Crystal; Space group; Case; Theory; Remark; Result
CuIr; C2/m; (100) slab, film thickness 10.7 Å; vdW-DF; doubtful: it includes the strain energy of another functional's geometry; surface energy per unit area 1.73 J m⁻²
CdInAlSe4; I-4; S substituting for Se, 1 in 20; DFT (LDA); doubtful: it includes the strain energy of another functional's geometry; substitutional energy -0.40 eV
GaLa2N3; C2/c; -; DFT-HSE06; -; shortest interatomic distance 1.910 Å
Ba3GeO5; P-43m; In dopant on a Ge site (InGe), site fraction 1/4; rMS-RPBEl; -; "cell spin magnetic moment 1 μ_B; largest on-site spin moment 0.200 μ_B"
GaCuBe2Te4; I-42m; In dopant on a Ga site (InGa), site fraction 1/4; PET-MAD-S 1.6 (machine-learned potential); -; substitutional energy 0.06 eV
Zr8C4N3O; R-3m; neutral vacancy on the Zr sublattice (VZr) (next to 3 C and 3 N), 32 atoms per supercell, pure elements as reference; DFT-r2SCAN; -; energy of formation 5.82 eV
SnCoHf2; P21/m; (100) slab, film thickness 5.4 Å; DFT-HSE06; -; theoretical band gap 0.00 eV
AlTiZrSc; P4/nmm; -; MS1; -; DOS near E_F (about ±0.2 eV) 0.865 states/eV per atom